Calculated properties

Task: estimate the RPBE result for Ti substituting for Mo at the coincidence interface of tetragonal MoSi2(110) with β-Si3N4(0001) (one solute atom per 0.53 nm², matched at 3:1 surface cells, rotated by 29.9°, Si3N4 strained by 3.1% and 2.8%) (remark: not checked against measurements; an idealized interface, with no sites tried inside the Si3N4).
Answer: lowest segregation energy, referenced to a substitutional site in bulk MoSi2 (negative values favour segregation) -0.39 eV

Task: estimate the r2SCAN result for Mn on the Mo site at the tetragonal MoSi2(110)/O-terminated α-quartz SiO2(0001) coincidence interface (Mo-site substitutional solute 1.3 Å off the interface plane, 1 solute per 1.59 nm², 9:7 surface-cell ratio, 19° in-plane rotation, SiO2 under 4.4% and 4% strain) (remark: not checked against measurements; an idealized interface, with no sites tried inside the SiO2; the partner has distorted).
Answer: E_seg relative to a substitutional site in bulk MoSi2 (negative if bound) -2.01 eV

Q: What does PBEsol give for Sn substituting for Mo at the (112)[1-10] symmetric tilt grain boundary in C11b MoSi2 (one solute atom per 0.82 nm²) (remark: not checked against measurements)?
A: The lowest segregation energy, referenced to a substitutional site in bulk MoSi2 (negative values favour segregation) is -2.14 eV.

Q: What does r2SCAN give for Cl_Si at the coincidence interface of tetragonal MoSi2(110) with TiN(001) (Si-site substitutional solute 1.3 Å off the interface plane, 1 solute per 1.06 nm², 6:12 surface-cell ratio, 1.7° in-plane rotation, TiN under 2.7% and -3.8% strain) (remark: not checked against measurements; an idealized interface, with no sites tried inside the TiN)?
A: The E_seg relative to a substitutional site in bulk MoSi2 (negative if bound) is -2.34 eV.